DFT results

Q: What does ωB97M-V//r²SCAN+rVV10 give for the reaction Ru(tmm)(CO)3 → RuC7H6O3* (in which the surface's O-H bond parts; Ru(tmm)(CO)3 = tricarbonyl(trimethylenemethane)ruthenium) at a full inhibitor layer of (dimethylamino)trimethylsilane (bound by SiMe3(NMe2) + H* → SiC3H9* + C2H7N; 3.1 per nm²), less one molecule per cell, on OH-covered m-HfO₂(1̄11) (terminal hydroxyls: 2.3 nm⁻², bridging hydroxyls: 2.3 nm⁻²) (surface cell area 1.31 nm²) (remark: not checked against measurements; the reference layer relaxed to a lower form)?
A: The TS energy relative to separated reactants is 0.33 eV, the barrier height measured from the adsorbed state is 1.04 eV, the increase in TS energy caused by the inhibitor, relative to the uninhibited surface, each at its best site is 0.43 eV and the energy of the adsorbed products relative to the separated reactants is -0.57 eV.

Task: estimate the r²SCAN+rVV10 result for the reaction Ru(tmm)(CO)3 → Ru(tmm)(CO)2* + CO* (Ru(tmm)(CO)3 = tricarbonyl(trimethylenemethane)ruthenium) at a full inhibitor layer of butylphosphonic acid (bound by BuPO3H2 → PC4H10O3* + ½ H2; 4.8 per nm²) on bare Pt(111) (1.67 nm² cell) (remark: not checked against measurements; from a constrained structure, not a true saddle; the inhibitors move aside, over an unknown barrier).
Answer: TS energy relative to separated reactants 2.40 eV, barrier height measured from the adsorbed state 2.77 eV and increase in TS energy caused by the inhibitor, relative to the uninhibited surface, each at its best site 6.10 eV

Q: What does r²SCAN+rVV10 give for the reaction [C6H12BO2]* + MoCl5 → Cl* + [C6H12BO2]MoCl4* at a full inhibitor layer of pinacolborane (bound by HBpin → BC6H12O2* + ½ H2; 2.7 per nm²) on pristine W(110) (surface cell area 1.48 nm²) (remark: not checked against measurements; the top may be a constrained point on the way into the layer; the top may be too high)?
A: The TS energy relative to separated reactants is -0.10 eV.

Q: What does RPBE//r²SCAN+rVV10 give for the reaction HfCp(NMe2)3 → C11H22HfN3* + H* (by C-H scission; HfCp(NMe2)3 = (cyclopentadienyl)tris(dimethylamido)hafnium) on clean (110) surface of NiAl (surface cell area 0.92 nm²) (remark: r2SCAN+rVV10 missed its lab check on barriers)?
A: The TS energy relative to separated reactants is 2.19 eV.

Q: What does r²SCAN+rVV10 give for the reaction O-H* + Ru(EtCp)2 → O-Ru(EtCp)* + EtCpH (Ru(EtCp)2 = bis(ethylcyclopentadienyl)ruthenium) at a full inhibitor layer of (dimethylamino)trimethylsilane (bound by SiMe3(NMe2) + H* → SiC3H9* + C2H7N; 2.8 per nm²), less one molecule per cell, on wz-CoO(0001) with 5.7 bridging OH nm⁻², as a model of the native oxide on cobalt (surface cell area 1.40 nm²) (remark: not checked against measurements)?
A: The TS energy relative to separated reactants is 1.72 eV, the barrier height measured from the adsorbed state is 2.75 eV, the increase in TS energy caused by the inhibitor, relative to the uninhibited surface, each at its best site is 0.89 eV, the energy of the adsorbed products relative to the separated reactants is 0.92 eV and the ΔE, separated reactants → separated products is 1.32 eV.

Q: What does optB88-vdW//r²SCAN+rVV10 give for the reaction Si(NCO)4 → SiC4N4O4* (in which the surface's Si-N bond parts) on amorphous Si₃N₄ film surface with NH₂ and NH site densities of 4.3 and 4.3 nm⁻², respectively (surface cell area 1.16 nm²) (remark: r2SCAN+rVV10 missed its lab check on barriers; its edge-sharing tetrahedra may be unusually reactive; one patch of a glass that a learned potential made; the reference surface relaxed to a lower form; the slab has a lower form; the surface rearranged as it relaxed)?
A: The TS energy relative to separated reactants is -0.30 eV.

Q: What does HSE06-D3(BJ)//r²SCAN+rVV10 give for the reaction MoO2Cl2 → MoO2Cl* + Cl* at a full inhibitor layer of aniline (bound by aniline + OH* → C6H6N* + H2O; 3.3 per nm²) on hydroxylated hexagonal La₂O₃(0001) (10.0 OH/nm²) (surface cell area 1.20 nm²) (remark: not checked against measurements; from a constrained structure, not a true saddle; the constraint may raise the top; the slab has a lower form; the surface has many forms, and lower ones may exist)?
A: The TS energy relative to separated reactants is -0.14 eV, the barrier height measured from the adsorbed state is 0.76 eV and the increase in TS energy caused by the inhibitor, relative to the uninhibited surface, each at its best site is 3.09 eV.

Q: What does rev-vdW-DF2//r²SCAN+rVV10 give for the reaction O-H* + Si(NCO)4 → O-Si(NCO)3* + HNCO at a full inhibitor layer of (dimethylamino)trimethylsilane (bound by SiMe3(NMe2) + H* → SiC3H9* + C2H7N; 2.8 per nm²), less one molecule per cell, on amorphous SiO2 with 4.1 OH per nm² (1.45 nm² cell) (remark: not checked against measurements; one patch of a glass that a learned potential made; the slab has a lower form)?
A: The TS energy relative to separated reactants is 0.84 eV, the barrier height measured from the adsorbed state is 1.58 eV, the increase in TS energy caused by the inhibitor, relative to the uninhibited surface, each at its best site is 0.51 eV, the energy of the adsorbed products relative to the separated reactants is -0.67 eV and the ΔE, separated reactants → separated products is -0.27 eV.

Q: What does HSE06-D3(BJ)//r²SCAN+rVV10 give for the reaction [C2H3O2]* + MoO2(acac)2 → acac* + [C2H3O2]MoO2(acac)* (MoO2(acac)2 = bis(acetylacetonato)dioxomolybdenum) at a full inhibitor layer of acetic acid (bound by AcOH + OH* → C2H3O2* + H2O; 5.4 per nm²) on amorphous Al2O3 with 7.2 OH per nm² (1.11 nm² cell) (remark: not checked against measurements; a higher saddle may lie on the way; from a constrained structure, not a true saddle; one patch of a glass that a learned potential made; the reference layer relaxed to a lower form; the slab has a lower form)?
A: The TS energy relative to separated reactants is 2.35 eV.

Task: estimate the RPBE//r²SCAN+rVV10 result for the reaction Cu(dmap)2 → Cu(dmap)* + dmap* (Cu(dmap)2 = bis(1-dimethylamino-2-propoxo)copper) on pristine Cu(111) (surface cell area 1.48 nm²) (remark: r2SCAN+rVV10 missed its lab check on barriers; a higher saddle may lie on the way).
Answer: TS energy relative to separated reactants 0.87 eV

Task: estimate the optB88-vdW//r²SCAN+rVV10 result for the reaction [C4H9S]* + SiH3(NSi2H6) → NSi2H6* + [C4H9S]SiH3 at a full inhibitor layer of butanethiol (bound by BuSH → C4H9S* + ½ H2; 5.6 per nm²), less one molecule per cell, on bare TiN(100) (1.78 nm² cell) (remark: not checked against measurements; a higher saddle may lie on the way; an unconfirmed saddle; other bonds change too; the reference layer relaxed to a lower form).
Answer: TS energy relative to separated reactants 1.52 eV

Q: What does HSE06-D3(BJ)//r²SCAN+rVV10 give for the reaction O-[C6H11]* + MoCl5 → O-MoCl4* + [C6H11]Cl at a full inhibitor layer of 3-hexyne (bound by hexyne + H* → C6H11*; 2.7 per nm²), less one molecule per cell, on a-WO₃ surface (4.1 OH nm⁻²) representing the native oxide of tungsten (surface cell area 1.46 nm²) (remark: not checked against measurements; a higher saddle may lie on the way; from a constrained structure, not a true saddle; its electronic state is in doubt; may be too low, as electrons probably enter the slab's coarsely sampled conduction band; one patch of a glass that a learned potential made)?
A: The TS energy relative to separated reactants is 2.51 eV and the barrier height measured from the adsorbed state is 3.50 eV.

Task: estimate the r²SCAN+rVV10 result for the reaction [C5H14NSi]* + Cu(hfac)2 → hfac* + [C5H14NSi]Cu(hfac)* (Cu(hfac)2 = bis(hexafluoroacetylacetonato)copper) at a full inhibitor layer of (dimethylamino)trimethylsilane (bound by SiMe3(NMe2) → SiC5H14N* + ½ H2; 1.9 per nm²) on bare Ru(0001) (1.57 nm² cell) (remark: not checked against measurements; from a constrained structure, not a true saddle).
Answer: TS energy relative to separated reactants -0.31 eV

Q: What does rev-vdW-DF2//r²SCAN+rVV10 give for the reaction C2H3O2* + H2 → AcOH + H* at a full inhibitor layer of acetic acid (bound by AcOH → C2H3O2* + ½ H2; 6.8 per nm²) on pristine Co(0001) (surface cell area 1.47 nm²) (remark: r2SCAN+rVV10 missed its lab check on layers' densities and losses)?
A: The TS energy relative to separated reactants is 0.30 eV, the highest barrier measured from an on-path minimum is 0.33 eV and the energy of the adsorbed products relative to the separated reactants is -0.17 eV.

Q: What does r²SCAN+rVV10 give for the reaction HfCp2Me2 → C12H15Hf* + H* (by C-H scission; HfCp2Me2 = bis(cyclopentadienyl)dimethylhafnium) on pristine Mo(110) (surface cell area 1.12 nm²) (remark: this method missed its lab check on barriers; a lower path may exist; other bonds change too; the saddle may be that of another motion)?
A: The TS energy relative to separated reactants is -1.08 eV.

Task: estimate the rev-vdW-DF2//r²SCAN+rVV10 result for the reaction O-H* + Ru(tmm)(CO)3 → O-Ru(CO)3(tmm·H)* (Ru(tmm)(CO)3 = tricarbonyl(trimethylenemethane)ruthenium) at a full inhibitor layer of bis(dimethylamino)dimethylsilane (bound by SiMe2(NMe2)2 + H* → SiC4H12N* + C2H7N; 2.0 per nm²) on a-MoO₃ surface (4.1 OH nm⁻²) representing the native oxide of molybdenum (surface cell area 1.46 nm²) (remark: not checked against measurements; a structure isn't fully relaxed; from a constrained structure, not a true saddle; one patch of a glass that a learned potential made).
Answer: TS energy relative to separated reactants 1.19 eV, barrier height measured from the adsorbed state 1.63 eV and increase in TS energy caused by the inhibitor, relative to the uninhibited surface, each at its best site 1.01 eV

Task: estimate the optB88-vdW//r²SCAN+rVV10 result for the reaction Mo(NtBu)2(NMe2)2 → Mo(NtBu)2(NMe2)* + NMe2* (Mo(NtBu)2(NMe2)2 = bis(tert-butylimido)bis(dimethylamido)molybdenum) on disordered RuO₂ on Ru(0001) with an OH density of 3.8 nm⁻² (ruthenium native-oxide model) (surface cell area 1.57 nm²) (remark: r2SCAN+rVV10 missed its lab check on barriers; its electronic state is in doubt; one patch of a glass that a learned potential made).
Answer: TS energy relative to separated reactants -1.30 eV

Task: estimate the r²SCAN+rVV10 result for the reaction Mo(C6H6)* + H2 → MoH(C6H6)* + H* (with that H on an atom that held the fragment) on amorphous TiO2 with 4.1 OH per nm², carrying the product of Mo(C6H6)2 → Mo(C6H6)* + C6H6 (1.46 nm² cell) (remark: not checked against measurements; a lower path may exist; one patch of a glass that a learned potential made; the precursor's own reaction is doubtful; the reference surface relaxed to a lower form).
Answer: TS energy relative to separated reactants 1.09 eV

Task: estimate the HSE06-D3(BJ)//r²SCAN+rVV10 result for the reaction O-H* + Ru(EtCp)2 → O-Ru(EtCp)* + EtCpH (Ru(EtCp)2 = bis(ethylcyclopentadienyl)ruthenium) at a full inhibitor layer of (dimethylamino)trimethylsilane (bound by SiMe3(NMe2) + H* → SiC3H9* + C2H7N; 2.5 per nm²), less one molecule per cell, on amorphous Si₂N₂O slab bearing NH₂ (1.7 nm⁻²), OH (3.4 nm⁻²) and NH (3.4 nm⁻²) (surface cell area 1.18 nm²) (remark: not checked against measurements; its edge-sharing tetrahedra may be unusually reactive; one patch of a glass that a learned potential made; the slab has a lower form).
Answer: TS energy relative to separated reactants 2.17 eV, barrier height measured from the adsorbed state 2.98 eV, increase in TS energy caused by the inhibitor, relative to the uninhibited surface, each at its best site 0.87 eV, energy of the adsorbed products relative to the separated reactants 1.56 eV and ΔE, separated reactants → separated products 2.06 eV